First-principles data

## Ti<sub>2</sub>WMoSi<sub>4</sub> (Pmm2, #25)
PBEsol results
ΔE<sub>f</sub>: -0.4 eV atom⁻¹

## Sb2SSeTe, two-dimensional structure
PBE+D3(BJ) results
a: 4.039 Å
average nearest-neighbor distance: 2.854 Å
vertical height h between the lowest and highest atoms: 6.876 Å

## AlSb
GW (G0W0 from PBEsol) results
calculated bandgap energy: 1.7 eV
measured: band gap = 1.6 eV (300 K)

## Ta2Zr2Si3Ge (Pm)
MACE-MPA-0 (machine-learned potential) results
remark: doubtful: it relaxed to a cell whose proportions differ from the given one's by over 8%
volume per atom: 17 Å3/atom

## Co2PdPtNi2 (P3m1), 1 + 1 superlattice
EAM (force field) results
elastic stiffness coefficient c<sub>44</sub>: 51.32 GPa

## LiMg (P-6m2, #187), 1 + 1 superlattice
PET-OMAD-S (machine-learned potential) results
volume per atom: 21 Å3/atom

## WS2, sheet, two layers, turned 180°, S over S
HSE06 results
conduction band minimum below the vacuum level: 3.9 eV

## ordered MgTe<sub>0.5</sub>Se<sub>0.5</sub> (P4/nmm, #129), 2 + 2 superlattice
PBEsol results
ΔE<sub>f</sub>: -1.1 eV atom⁻¹